{"compound": "Y2AgAu4Ga3", "space_group": "P-4m2", "method": "r²SCAN", "formation energy per atom [eV/atom]": -0.6}
{"compound": "ScHf", "space_group": "#166", "method": "r²SCAN", "formation energy per atom [eV/atom]": 0.0}
{"compound": "Pb(SeH)Br", "space_group": "#12", "method": "r2SCAN+rVV10", "formation energy per atom [eV/atom]": -0.5}
{"compound": "cubic potassium hexahydridosilicate", "method": "r²SCAN", "formation energy per atom [eV/atom]": -0.3}
{"compound": "Sc4NbZn5", "space_group": "#123", "method": "r²SCAN", "formation energy per atom [eV/atom]": -0.3}
{"compound": "KNaFeBr4", "space_group": "#4", "method": "r2SCAN+U+rVV10", "formation energy per atom [eV/atom]": -1.4}
{"compound": "V(PO4)Cl", "space_group": "#15", "method": "r2SCAN+U", "formation energy per atom [eV/atom]": -2.2}
{"compound": "Li2ZrI6", "space_group": "#148", "method": "r2SCAN+rVV10", "formation energy per atom [eV/atom]": -1.2}
{"compound": "AgGa5Al4", "space_group": "C2/m", "method": "r²SCAN", "formation energy per atom [eV/atom]": 0.1}
{"compound": "Ti4PS5", "space_group": "C2/m", "method": "r²SCAN", "formation energy per atom [eV/atom]": -1.5}
{"compound": "silver chromate (Ag2CrO4)", "space_group": "#227", "method": "r²SCAN", "formation energy per atom [eV/atom]": -1.2, "experiment": "Ag2CrO4 (Pnma): formation enthalpy -732 kJ/mol (298 K)"}
{"compound": "Y4MgCu5", "space_group": "#123", "method": "r²SCAN", "formation energy per atom [eV/atom]": -0.2}